Calculated properties

WC run on 2H-TaS2 (P63/mmc), sheet, 4 layers finished: density of states within about 0.2 eV of the Fermi level = 0.748 states/eV per atom